formula & space group & theory & remark & result \\
\hline
Be3Se5Zn2 & R3m, #160 & DFT (PBEsol) & - & directionally averaged hole effective mass (harmonic mean) 0.387 mₑ \\
GeLi2MgS2Se2 & C2, #5 & WC & - & directionally averaged hole effective mass (harmonic mean) 0.605 mₑ; energy of mixing ΔE_mix (reference states: Li2MgGeS4 and Li2MgGeSe4, both in space group I-4) 3.682 meV per atom \\
AlKS2 & R-3m, #166 & SOGGA & - & directionally averaged hole effective mass (harmonic mean) 0.729 mₑ; arithmetic mean of the Voigt and Reuss shear moduli 36.40 GPa; Hill-averaged Young's modulus 90.92 GPa; C11 114.8 GPa; C12 40.24 GPa \\
Be2CN4Si & I212121, #24 & mBJ & - & directionally averaged hole effective mass (harmonic mean) 1.436 mₑ \\
KRbS & P63/mmc, #194 & DFT (r2SCAN) & - & directionally averaged hole effective mass (harmonic mean) 0.806 mₑ \\
O6PbSnY2 & R-3, #148 & TM & doubtful & directionally averaged hole effective mass (harmonic mean) 9.253 mₑ \\
Al3NP2 & C222 & r2SCAN+SOC & - & directionally averaged hole effective mass (harmonic mean) 0.516 mₑ \\
Br6InNaSr2 & R3, #146 & GAM & - & directionally averaged hole effective mass (harmonic mean) 4.524 mₑ \\
BaCl4Fr2 & I4/mmm, #139 & rMS-RPBEl & doubtful & directionally averaged hole effective mass (harmonic mean) 5.155 mₑ \\
NaAlSe2O8 & C2/m & rMS-RPBEl & - & directionally averaged hole effective mass (harmonic mean) 2.119 mₑ \\
AgHg2BS4 & I-4 & mBJ & - & directionally averaged hole effective mass (harmonic mean) 0.871 mₑ \\
BaCaO6RaSe & F-43m, #216 & PBEsol+D3(BJ) & doubtful & directionally averaged hole effective mass (harmonic mean) 1.857 mₑ \\
LaNaTe2 & R-3m, #166 & DFT (PBEsol) & - & directionally averaged hole effective mass (harmonic mean) 0.803 mₑ; arithmetic mean of the Voigt and Reuss shear moduli 16.04 GPa; Hill-averaged Young's modulus 40.58 GPa; C11 59.31 GPa; C12 18.19 GPa \\
BaMo2O4 & Imma, #74 & DFT (r2SCAN) & doubtful & directionally averaged hole effective mass (harmonic mean) 1.892 mₑ \\
Ba3OS4Sn & R3m, #160 & TASK & doubtful & directionally averaged hole effective mass (harmonic mean) 1.089 mₑ \\
AuH2K & R-3m, #166 & TASK & doubtful & directionally averaged hole effective mass (harmonic mean) 4.873 mₑ \\
Cd5SSe4 & I-4m2, #119 & DFT (PBEsol) & - & directionally averaged hole effective mass (harmonic mean) 0.157 mₑ; arithmetic mean of the Voigt and Reuss shear moduli 15.82 GPa; Hill-averaged Young's modulus 43.22 GPa; C11 80.58 GPa; C12 33.78 GPa \\
Be5S4Te & I-4m2, #119 & DFT (r2SCAN) & - & directionally averaged hole effective mass (harmonic mean) 0.442 mₑ \\
BaSeSrTe & R3m, #160 & WC & - & directionally averaged hole effective mass (harmonic mean) 0.391 mₑ; arithmetic mean of the Voigt and Reuss shear moduli 22.76 GPa; Hill-averaged Young's modulus 57.23 GPa; C11 67.66 GPa; C12 20.98 GPa \\
Hf2CN4 & P-3m1 & SCAN & - & directionally averaged hole effective mass (harmonic mean) 1.298 mₑ \\
AgCaClSe & R-3m, #166 & optB88-vdW & doubtful: it relaxed to a cell whose proportions differ from the given one's by over 8% & directionally averaged hole effective mass (harmonic mean) 0.773 mₑ; arithmetic mean of the Voigt and Reuss shear moduli 16.57 GPa; Hill-averaged Young's modulus 44.15 GPa; C11 77.08 GPa; C12 44.46 GPa \\
BaHfP2O8 & P-3m1 & v2-sregTM & doubtful & directionally averaged hole effective mass (harmonic mean) 2.713 mₑ \\
O9Sn2Sr3Ti & P-3m1, #164 & r2SCAN+D3(BJ)-ATM & - & directionally averaged hole effective mass (harmonic mean) 1.092 mₑ; maximum zone-centre vibrational frequency of the computational cell 841.8 cm-1 \\
AsBi2SbSe2Te4 & Pm, #6 & HSE06+D3(BJ) & - & directionally averaged hole effective mass (harmonic mean) 0.112 mₑ; energy of mixing ΔE_mix (reference states: BiSbSeTe2 and BiAsSeTe2, both in space group P2/m) -0.432 meV per atom \\
CdHgMg2Se4 & I-42m, #121 & MS-PBEl & - & directionally averaged hole effective mass (harmonic mean) 0.340 mₑ \\
PtS4Se2Ti2 & C2/m, #12 & r2SCAN+D3(BJ) & - & directionally averaged hole effective mass (harmonic mean) 0.433 mₑ \\
Rb2TeO4 (rubidium tellurate) & I4/mmm, #139 & DFT (PBEsol) & - & directionally averaged hole effective mass (harmonic mean) 2.259 mₑ; arithmetic mean of the Voigt and Reuss shear moduli 35.80 GPa; Hill-averaged Young's modulus 89.69 GPa; C11 184.5 GPa; C12 27.49 GPa \\
GaO3Sc & R-3c, #167 & DFT (r2SCAN) & - & directionally averaged hole effective mass (harmonic mean) 1.190 mₑ \\
F4H2KTl & I422, #97 & r2SCAN+SOC & - & directionally averaged hole effective mass (harmonic mean) 0.983 mₑ \\
Li2S2SiTe2Zn & C2, #5 & vdW-DF-C09 & - & directionally averaged hole effective mass (harmonic mean) 1.112 mₑ \\
K3SbSe3 & R3m, #160 & HLE17 & - & directionally averaged hole effective mass (harmonic mean) 1.386 mₑ \\
LaSbO3 & R3m & DFT (r2SCAN) & doubtful & directionally averaged hole effective mass (harmonic mean) 2.571 mₑ \\